Computed values

Q: What does PET-MAD-S 1.6 (machine-learned potential) give for TaMoGe2Si2 (Amm2)?
A: The E_f is -0.2 eV per atom.